| Formula | Symmetry | Method | Result |
|---|---|---|---|
| monoclinic Cr2W6V3 | #12 | r2SCAN meta-GGA | DOS at the Fermi level 0.43 per eV per atom |
| La6CrGe2Se14 | P1 | r²SCAN+rVV10 | hole effective mass m_h* at 7° to the [1−1−1] axis 4.4 m_0; hole effective mass m_h* at 15° to the [110] axis 7.9 m_0; hole effective mass m_h* at 16° to the [101] axis 13 m_0 |